Simulation summary

compound & space group & theory & result \\
\hline
Ag2Cs2SeS & P2_1/m & r²SCAN+rVV10 & effective electron mass in the b direction 0.43 m_e; conduction-band effective mass at 13° from the a axis 0.89 m_e; me* (13° from c*) 1.4 m_e \\
CsGaMo2O8 & P-3m1 & r²SCAN & conduction-band effective mass parallel to the ab plane 3.2 m_e; electron m* (∥ c) 14 m_e \\
LiClO4·H2O & C2/c & r²SCAN & effective electron mass in the b direction 0.62 m_e; me* (6° from c*) 0.65 m_e; conduction-band effective mass at 6° from the a axis 0.76 m_e \\
ThH2S3O12 & P-1 & r²SCAN & electron effective mass at 28° from [11−1] 46 m_e \\
YRbCs2Cl6 & Pmmn & r²SCAN+rVV10 & electron m* (∥ c) 0.59 m_e; electron effective mass along the a axis 0.80 m_e; effective electron mass in the b direction 0.95 m_e \\
MnSn2F6 & P-3m1 & r²SCAN+U+rVV10 & conduction-band effective mass parallel to the ab plane 0.59 m_e; electron m* (∥ c) 0.84 m_e \\
Bi2AcTlO6 & R3 & r²SCAN & conduction-band effective mass parallel to the ab plane 2.6 m_e; electron m* (∥ c) 4.7 m_e \\
W2GaKO8 & P-3m1 & r²SCAN & conduction-band effective mass parallel to the ab plane 2.4 m_e; electron m* (∥ c) 22 m_e \\
Cd2Ba2O2TeS & P3m1 & r²SCAN+rVV10 & conduction-band effective mass parallel to the ab plane 0.24 m_e; electron m* (∥ c) 0.61 m_e \\
SnBa3Te4 & P4/mmm & r²SCAN+rVV10 & conduction-band effective mass parallel to the ab plane 0.15 m_e; electron m* (∥ c) 24 m_e \\
C18H30Ag6N4O18S2 & P-1 & r²SCAN+rVV10 & conduction-band effective mass at 12° from the a axis 4.0 m_e; electron effective mass m* along a direction tilted 14° from the reciprocal axis b* 7.5 m_e \\
C11H9N5O6 & P-1 & r²SCAN+rVV10 & effective electron mass in the b direction 2.5 m_e; effective mass of electrons at an angle of 4° to the crystallographic c axis 3.9 m_e \\